Relaxed structures from a DFT study of interstitial Cu at the Ga core of the 30° Shockley partial in GaSb (F-43m)

They can include metastable forms and reference structures, such as a clean host or a free molecule. Learned potentials proposed many of the starting structures, and made any amorphous part.

The defect in the perfect supercell (CuGa288Sb288, net moment 1 μB), relaxed in r2SCAN:
577
Lattice="22.5373 -21.2484 0 22.5373 21.2484 0 0 0 17.3492" pbc="T T T"
Ga 17.532 3.54 -0.001
Sb 17.531 6.195 0
Ga 20.034 7.082 0
Sb 20.034 9.737 0
Ga 15.036 10.604 0.011
Ga 22.538 10.623 0.001
Sb 22.54 13.279 0
Ga 17.55 14.16 0.01
Ga 25.043 14.163 -0.001
Sb 33.819 -7.979 2.141
Sb 36.322 -4.437 2.138
Ga 21.288 -17.709 2.165
Sb 21.285 -15.053 2.165
Sb 28.798 -15.055 2.165
Ga 16.279 -14.163 2.166
Ga 23.789 -14.169 2.166
Sb 16.278 -11.508 2.166
Sb 23.787 -11.513 2.165
Sb 31.302 -11.515 2.163
Ga 11.269 -10.623 2.165
Ga 18.782 -10.624 2.165
Ga 26.29 -10.63 2.166
Sb 11.269 -7.968 2.166
Sb 18.781 -7.968 2.165
Sb 26.276 -7.973 2.17
Ga 36.415 -7.159 2.201
Ga 13.773 -7.083 2.165
Ga 21.284 -7.083 2.165
Ga 28.773 -7.087 2.176
Sb 6.263 -4.428 2.166
Sb 13.775 -4.427 2.165
Sb 21.288 -4.428 2.164
Sb 28.804 -4.431 2.155
Ga 8.766 -3.542 2.165
Ga 16.279 -3.542 2.165
Ga 23.792 -3.542 2.163
Ga 31.313 -3.549 2.159
Ga 38.831 -3.544 2.16
Sb 1.255 -0.888 2.165
Sb 8.767 -0.887 2.165
Sb 16.279 -0.887 2.165
Sb 23.792 -0.887 2.164
Sb 31.309 -0.89 2.154
Sb 38.818 -0.885 2.163
Ga 3.758 -0.002 2.165
Ga 11.271 -0.002 2.165
Ga 18.784 -0.002 2.165
Ga 26.296 -0.001 2.162
Ga 33.802 0.026 2.176
Ga 41.323 -0.002 2.163
Sb 3.758 2.653 2.165
Sb 11.271 2.653 2.165
Sb 18.784 2.653 2.167
Sb 26.296 2.655 2.164
Sb 33.804 2.676 2.17
Sb 41.321 2.655 2.165
Ga 6.262 3.538 2.165
Ga 13.776 3.538 2.166
Ga 21.287 3.54 2.166
Ga 28.799 3.541 2.163
Ga 36.314 3.547 2.166
Sb 13.777 6.193 2.166
Sb 21.287 6.196 2.168
Sb 28.799 6.197 2.165
Sb 36.312 6.202 2.166
Ga 8.767 7.077 2.164
Ga 16.284 7.073 2.176
Ga 23.791 7.082 2.167
Ga 31.302 7.086 2.165
Sb 16.287 9.725 2.178
Sb 23.791 9.737 2.168
Sb 31.302 9.741 2.166
Ga 11.275 10.608 2.161
Ga 18.788 10.619 2.173
Ga 26.295 10.623 2.167
Sb 18.797 13.275 2.178
Sb 26.296 13.279 2.167
Ga 21.296 14.162 2.175
Ga 28.799 14.165 2.166
Sb 21.291 16.819 2.166
Ga 23.793 17.705 2.166
Sb 22.54 -18.594 4.334
Ga 25.044 -17.709 4.334
Sb 17.53 -15.052 4.334
Sb 25.043 -15.053 4.333
Ga 20.034 -14.167 4.334
Ga 27.548 -14.169 4.334
Sb 12.522 -11.508 4.334
Sb 20.033 -11.511 4.334
Sb 27.547 -11.513 4.333
Ga 15.026 -10.623 4.334
Ga 22.536 -10.626 4.334
Ga 30.052 -10.631 4.333
Sb 15.025 -7.967 4.334
Sb 22.531 -7.971 4.336
Sb 30.056 -7.974 4.326
Ga 10.017 -7.083 4.335
Ga 17.529 -7.083 4.333
Ga 25.032 -7.085 4.338
Ga 32.561 -7.082 4.327
Sb 10.019 -4.427 4.334
Sb 17.531 -4.427 4.333
Sb 25.046 -4.429 4.33
Sb 32.558 -4.429 4.329
Sb 40.073 -4.43 4.336
Ga 5.011 -3.542 4.335
Ga 12.523 -3.542 4.334
Ga 20.035 -3.542 4.333
Ga 27.552 -3.543 4.328
Ga 35.06 -3.55 4.325
Sb 5.011 -0.887 4.334
Sb 12.523 -0.887 4.334
Sb 20.036 -0.886 4.334
Sb 27.549 -0.887 4.33
Sb 35.066 -0.889 4.325
Sb 42.573 -0.887 4.334
Ga 0.003 -0.002 4.334
Ga 7.515 -0.002 4.334
Ga 15.027 -0.001 4.334
Ga 22.539 -0.001 4.333
Ga 30.054 -0.006 4.328
Ga 37.569 0 4.332
Sb 7.515 2.654 4.334
Sb 15.028 2.653 4.335
Sb 22.54 2.655 4.335
Sb 30.053 2.653 4.33
Sb 37.565 2.656 4.333
Ga 10.019 3.539 4.334
Ga 17.533 3.535 4.338
Ga 25.043 3.54 4.333
Ga 40.069 3.541 4.333
Ga 32.552 3.552 4.338
Sb 10.02 6.195 4.334
Sb 17.535 6.189 4.343
Sb 25.043 6.196 4.336
Sb 32.553 6.206 4.336
Ga 12.526 7.077 4.335
Ga 20.037 7.079 4.339
Ga 27.546 7.082 4.335
Ga 35.059 7.086 4.334
Sb 12.526 9.733 4.337
Sb 20.038 9.735 4.342
Sb 27.547 9.738 4.336
Ga 22.541 10.622 4.34
Ga 30.05 10.626 4.335
Sb 22.547 13.278 4.343
Sb 30.051 13.281 4.335
Ga 25.048 14.164 4.339
Sb 25.045 16.82 4.336
Ga 20.04 17.704 4.334
Ga 15.037 10.6 4.351
Sb 15.062 13.254 4.41
Ga 17.556 14.162 4.351
Ga 21.287 -17.709 6.502
Sb 21.287 -15.053 6.502
Sb 28.8 -15.053 6.503
Ga 16.278 -14.166 6.502
Ga 23.791 -14.168 6.502
Sb 16.277 -11.51 6.502
Sb 23.79 -11.512 6.502
Sb 31.305 -11.512 6.503
Ga 11.269 -10.623 6.503
Ga 18.781 -10.625 6.502
Ga 26.294 -10.627 6.502
Sb 11.27 -7.967 6.503
Sb 18.778 -7.969 6.503
Sb 26.297 -7.971 6.498
Sb 33.813 -7.973 6.495
Ga 13.773 -7.082 6.502
Ga 21.28 -7.084 6.503
Ga 28.804 -7.087 6.499
Ga 36.317 -7.087 6.545
Sb 6.264 -4.427 6.503
Sb 13.775 -4.427 6.503
Sb 21.289 -4.428 6.5
Sb 28.801 -4.431 6.496
Sb 36.317 -4.431 6.495
Ga 8.767 -3.542 6.503
Ga 16.279 -3.542 6.502
Ga 23.793 -3.542 6.499
Ga 31.304 -3.543 6.503
Ga 38.822 -3.544 6.505
Sb 1.255 -0.887 6.503
Sb 8.767 -0.887 6.503
Sb 16.28 -0.887 6.503
Sb 23.792 -0.887 6.5
Sb 31.307 -0.887 6.496
Sb 38.817 -0.888 6.502
Ga 3.759 -0.002 6.503
Ga 11.271 -0.001 6.503
Ga 18.784 -0.002 6.504
Ga 26.296 -0.001 6.5
Ga 33.812 -0.004 6.498
Ga 41.322 -0.002 6.503
Sb 3.759 2.654 6.503
Sb 11.271 2.654 6.503
Sb 18.785 2.653 6.508
Sb 26.296 2.654 6.501
Sb 33.809 2.654 6.498
Sb 41.321 2.654 6.502
Ga 6.263 3.539 6.503
Ga 13.776 3.539 6.504
Ga 21.288 3.54 6.505
Ga 28.8 3.538 6.499
Ga 36.312 3.542 6.502
Sb 13.776 6.195 6.506
Sb 21.288 6.195 6.508
Sb 28.8 6.195 6.501
Sb 36.311 6.198 6.502
Ga 8.768 7.08 6.503
Ga 16.283 7.073 6.513
Ga 23.791 7.081 6.506
Ga 31.301 7.089 6.504
Sb 16.284 9.726 6.521
Sb 23.792 9.737 6.508
Sb 31.302 9.743 6.504
Ga 11.274 10.618 6.506
Ga 18.786 10.621 6.512
Ga 26.296 10.623 6.506
Sb 18.795 13.277 6.521
Sb 26.297 13.278 6.508
Ga 21.297 14.164 6.513
Ga 28.8 14.166 6.505
Sb 21.289 16.82 6.506
Ga 23.793 17.705 6.504
Sb 22.539 -18.594 8.671
Ga 25.043 -17.709 8.671
Sb 17.53 -15.051 8.67
Sb 25.043 -15.053 8.671
Ga 20.034 -14.167 8.67
Ga 27.547 -14.168 8.671
Sb 12.521 -11.508 8.671
Sb 20.033 -11.511 8.67
Sb 27.547 -11.512 8.67
Ga 15.025 -10.624 8.671
Ga 22.537 -10.626 8.67
Ga 30.052 -10.628 8.672
Sb 15.024 -7.968 8.671
Sb 22.537 -7.97 8.667
Sb 30.052 -7.971 8.669
Ga 10.019 -7.082 8.672
Ga 17.527 -7.083 8.671
Ga 25.041 -7.085 8.665
Ga 32.558 -7.088 8.668
Sb 10.019 -4.427 8.671
Sb 17.532 -4.427 8.67
Sb 25.044 -4.429 8.667
Sb 32.56 -4.431 8.665
Sb 40.067 -4.429 8.678
Ga 5.011 -3.542 8.672
Ga 12.523 -3.541 8.671
Ga 20.036 -3.543 8.669
Ga 27.547 -3.544 8.667
Ga 35.065 -3.543 8.666
Sb 5.011 -0.887 8.671
Sb 12.524 -0.886 8.671
Sb 20.037 -0.888 8.671
Sb 27.549 -0.888 8.667
Sb 35.061 -0.886 8.668
Sb 42.572 -0.888 8.672
Ga 0.002 -0.002 8.672
Ga 7.515 -0.001 8.671
Ga 15.028 -0.002 8.671
Ga 22.54 -0.001 8.67
Ga 30.053 -0.001 8.667
Ga 37.566 -0.001 8.671
Sb 7.515 2.654 8.671
Sb 15.028 2.653 8.672
Sb 22.54 2.654 8.672
Sb 30.053 2.655 8.667
Sb 37.564 2.656 8.67
Ga 10.019 3.54 8.672
Ga 17.532 3.539 8.677
Ga 25.044 3.539 8.671
Ga 32.556 3.543 8.665
Ga 40.068 3.541 8.671
Sb 10.02 6.196 8.672
Sb 17.532 6.195 8.684
Sb 25.044 6.195 8.673
Sb 32.555 6.199 8.668
Ga 12.524 7.083 8.674
Ga 20.035 7.081 8.677
Ga 27.547 7.08 8.671
Ga 35.059 7.084 8.67
Sb 12.523 9.739 8.678
Sb 20.035 9.737 8.681
Sb 27.548 9.736 8.673
Ga 15.029 10.623 8.686
Ga 22.539 10.622 8.677
Ga 30.05 10.627 8.672
Sb 15.028 13.278 8.709
Sb 22.541 13.278 8.683
Sb 30.052 13.282 8.673
Ga 17.532 14.162 8.685
Ga 25.044 14.164 8.677
Sb 25.046 16.82 8.672
Ga 20.034 17.704 8.674
Ga 21.287 -17.709 10.839
Sb 21.286 -15.053 10.839
Sb 28.8 -15.054 10.839
Ga 16.278 -14.164 10.839
Ga 23.789 -14.168 10.839
Sb 16.277 -11.509 10.839
Sb 23.788 -11.512 10.838
Sb 31.305 -11.512 10.84
Ga 11.27 -10.623 10.84
Ga 18.781 -10.624 10.838
Ga 26.292 -10.628 10.837
Sb 11.27 -7.968 10.84
Sb 18.78 -7.969 10.837
Sb 26.288 -7.972 10.834
Sb 33.815 -7.965 10.835
Ga 13.774 -7.082 10.84
Ga 21.283 -7.084 10.835
Ga 28.791 -7.087 10.834
Sb 6.263 -4.428 10.841
Sb 13.776 -4.427 10.839
Sb 21.287 -4.428 10.838
Sb 28.8 -4.43 10.833
Sb 36.31 -4.436 10.833
Ga 8.767 -3.542 10.84
Ga 16.28 -3.542 10.839
Ga 23.791 -3.543 10.836
Ga 31.304 -3.543 10.832
Ga 38.812 -3.546 10.849
Sb 1.254 -0.888 10.84
Sb 8.767 -0.887 10.84
Sb 16.28 -0.887 10.84
Sb 23.793 -0.887 10.838
Sb 31.306 -0.886 10.833
Sb 38.817 -0.888 10.839
Ga 3.758 -0.002 10.84
Ga 11.271 -0.001 10.84
Ga 18.785 -0.003 10.84
Ga 26.297 -0.002 10.837
Ga 33.807 0.008 10.834
Ga 41.32 -0.001 10.841
Sb 3.758 2.654 10.839
Sb 11.271 2.655 10.84
Sb 18.785 2.652 10.843
Sb 26.297 2.654 10.839
Sb 33.807 2.663 10.834
Sb 41.32 2.655 10.839
Ga 6.262 3.539 10.84
Ga 13.776 3.539 10.84
Ga 21.288 3.54 10.842
Ga 28.8 3.54 10.837
Ga 36.312 3.545 10.837
Sb 13.776 6.194 10.841
Sb 21.288 6.196 10.845
Sb 28.8 6.196 10.839
Sb 36.312 6.2 10.838
Ga 8.766 7.081 10.841
Ga 23.792 7.081 10.842
Ga 31.302 7.086 10.836
Sb 23.791 9.736 10.845
Sb 31.303 9.741 10.839
Ga 11.272 10.627 10.85
Ga 18.778 10.626 10.848
Ga 26.295 10.622 10.842
Sb 26.299 13.278 10.843
Ga 21.279 14.163 10.85
Ga 28.801 14.165 10.842
Sb 21.29 16.82 10.841
Ga 23.792 17.705 10.84
Ga 36.334 -7.099 10.9
Ga 16.277 7.09 10.85
Sb 16.273 9.747 10.86
Sb 18.773 13.281 10.859
Sb 22.539 -18.594 13.008
Ga 25.043 -17.71 13.008
Sb 25.041 -15.054 13.007
Sb 17.53 -15.049 13.007
Ga 20.034 -14.166 13.007
Ga 27.545 -14.17 13.007
Sb 12.522 -11.507 13.008
Sb 20.033 -11.51 13.007
Sb 27.543 -11.515 13.006
Ga 15.026 -10.623 13.008
Ga 22.536 -10.626 13.007
Ga 30.046 -10.63 13.006
Sb 15.026 -7.967 13.008
Sb 22.531 -7.97 13.004
Sb 30.04 -7.974 13
Ga 10.018 -7.083 13.009
Ga 17.53 -7.083 13.007
Ga 25.032 -7.085 13
Ga 32.54 -7.087 12.994
Sb 10.019 -4.428 13.009
Sb 17.532 -4.427 13.008
Sb 25.043 -4.429 13.005
Sb 32.558 -4.43 12.996
Sb 40.073 -4.436 13.011
Ga 5.01 -3.543 13.009
Ga 12.523 -3.542 13.008
Ga 20.036 -3.543 13.008
Ga 27.548 -3.544 13.002
Ga 35.057 -3.527 12.993
Sb 5.01 -0.888 13.008
Sb 12.523 -0.887 13.008
Sb 20.037 -0.887 13.009
Sb 27.549 -0.887 13.005
Sb 35.06 -0.873 12.999
Sb 42.573 -0.887 13.009
Ga 0.001 -0.002 13.008
Ga 7.514 -0.002 13.008
Ga 15.027 -0.001 13.009
Ga 22.541 -0.001 13.007
Ga 30.053 -0.001 13.002
Ga 37.566 0.005 13.005
Sb 7.514 2.653 13.008
Sb 15.028 2.654 13.009
Sb 22.54 2.654 13.009
Sb 30.052 2.656 13.005
Sb 37.565 2.661 13.006
Ga 10.018 3.54 13.009
Ga 17.532 3.539 13.01
Ga 25.044 3.54 13.008
Ga 40.069 3.544 13.007
Ga 32.552 3.553 13
Sb 10.019 6.195 13.009
Sb 17.532 6.193 13.012
Sb 25.044 6.196 13.011
Sb 32.554 6.206 13.005
Ga 12.524 7.082 13.008
Ga 20.034 7.084 13.012
Ga 27.547 7.082 13.009
Ga 35.06 7.086 13.007
Sb 12.531 9.735 13.012
Sb 20.032 9.739 13.016
Sb 27.548 9.737 13.01
Ga 22.536 10.622 13.012
Ga 30.051 10.624 13.009
Ga 15.022 10.675 13.022
Sb 22.541 13.278 13.012
Sb 30.052 13.28 13.01
Ga 17.479 14.149 13.02
Ga 25.044 14.163 13.01
Sb 25.044 16.819 13.009
Ga 20.034 17.704 13.007
Sb 14.97 13.319 13.118
Sb 33.844 -7.999 15.109
Sb 36.35 -4.451 15.109
Ga 21.29 -17.705 15.176
Sb 28.793 -15.06 15.177
Sb 21.287 -15.05 15.176
Ga 16.279 -14.163 15.176
Ga 23.79 -14.167 15.176
Sb 16.278 -11.508 15.177
Sb 23.788 -11.512 15.176
Sb 31.293 -11.523 15.174
Ga 11.27 -10.623 15.177
Ga 18.782 -10.624 15.176
Ga 26.291 -10.629 15.174
Sb 11.271 -7.968 15.177
Sb 18.781 -7.968 15.176
Sb 26.278 -7.972 15.169
Ga 13.774 -7.083 15.177
Ga 21.284 -7.084 15.176
Ga 28.776 -7.086 15.159
Cu 36.314 -7.085 15.188
Sb 6.263 -4.428 15.177
Sb 13.775 -4.427 15.177
Sb 21.288 -4.428 15.176
Sb 28.799 -4.43 15.171
Ga 8.766 -3.543 15.177
Ga 16.279 -3.542 15.177
Ga 23.792 -3.543 15.174
Ga 31.305 -3.543 15.159
Ga 38.828 -3.527 15.175
Sb 1.254 -0.889 15.177
Sb 8.767 -0.887 15.177
Sb 16.28 -0.887 15.177
Sb 23.793 -0.887 15.176
Sb 31.306 -0.885 15.171
Sb 38.823 -0.873 15.174
Ga 3.757 -0.004 15.177
Ga 11.271 -0.001 15.177
Ga 18.784 -0.001 15.177
Ga 26.296 -0.001 15.174
Ga 33.802 0.024 15.158
Ga 41.325 0.007 15.177
Sb 3.755 2.651 15.177
Sb 11.271 2.654 15.177
Sb 18.784 2.654 15.179
Sb 26.296 2.654 15.177
Sb 33.804 2.674 15.168
Sb 41.324 2.662 15.176
Ga 6.259 3.534 15.177
Ga 13.775 3.54 15.178
Ga 21.287 3.541 15.178
Ga 28.8 3.541 15.175
Ga 36.314 3.547 15.174
Sb 13.776 6.194 15.176
Sb 21.287 6.196 15.18
Sb 28.8 6.197 15.177
Sb 36.312 6.202 15.176
Ga 8.759 7.072 15.177
Ga 16.281 7.082 15.179
Ga 23.79 7.082 15.179
Ga 31.302 7.086 15.176
Sb 16.274 9.734 15.176
Sb 23.791 9.738 15.18
Sb 31.303 9.741 15.178
Ga 11.258 10.606 15.175
Ga 18.775 10.628 15.185
Ga 26.294 10.623 15.179
Sb 18.783 13.284 15.175
Sb 26.296 13.278 15.179
Ga 21.286 14.161 15.179
Ga 28.799 14.165 15.178
Sb 21.288 16.818 15.176
Ga 23.79 17.703 15.178
Ga 35.188 -6.288 17.125
Sb 22.538 -18.596 17.345
Ga 25.041 -17.713 17.346
Sb 25.037 -15.058 17.345
Sb 17.534 -15.043 17.346
Ga 20.038 -14.162 17.346
Ga 27.54 -14.179 17.346
Sb 12.522 -11.508 17.346
Sb 20.035 -11.508 17.345
Sb 27.534 -11.524 17.345
Ga 30.036 -10.651 17.343
Ga 15.026 -10.623 17.346
Ga 22.538 -10.624 17.345
Sb 15.026 -7.968 17.346
Sb 22.535 -7.969 17.345
Sb 29.972 -7.997 17.346
Ga 32.476 -7.161 17.272
Ga 10.018 -7.083 17.346
Ga 17.529 -7.083 17.345
Ga 25.038 -7.084 17.343
Sb 10.019 -4.428 17.346
Sb 17.532 -4.428 17.345
Sb 25.044 -4.428 17.343
Sb 32.575 -4.439 17.321
Sb 40.075 -4.431 17.341
Ga 5.01 -3.543 17.346
Ga 12.523 -3.542 17.346
Ga 20.036 -3.542 17.345
Ga 27.547 -3.543 17.339
Ga 35.104 -3.437 17.27
Sb 5.01 -0.888 17.346
Sb 12.523 -0.887 17.346
Sb 20.036 -0.887 17.346
Sb 27.549 -0.887 17.342
Sb 42.574 -0.888 17.344
Sb 35.059 -0.798 17.345
Ga 0.002 -0.003 17.346
Ga 7.514 -0.003 17.346
Ga 15.027 -0.001 17.346
Ga 22.54 -0.001 17.345
Ga 30.052 0 17.339
Ga 37.583 0.023 17.342
Sb 7.514 2.652 17.345
Sb 15.028 2.654 17.346
Sb 22.54 2.655 17.346
Sb 30.052 2.656 17.343
Sb 37.573 2.674 17.345
Ga 10.018 3.538 17.346
Ga 25.043 3.54 17.345
Ga 32.554 3.547 17.343
Ga 40.076 3.552 17.345
Sb 10.019 6.192 17.344
Sb 25.043 6.196 17.347
Sb 32.554 6.202 17.346
Ga 12.524 7.078 17.346
Ga 27.547 7.082 17.346
Ga 35.059 7.085 17.345
Sb 12.526 9.731 17.342
Sb 27.547 9.738 17.347
Ga 30.05 10.625 17.347
Sb 15.069 13.247 17.287
Sb 30.051 13.28 17.347
Sb 25.044 16.819 17.346
Ga 20.038 17.704 17.345
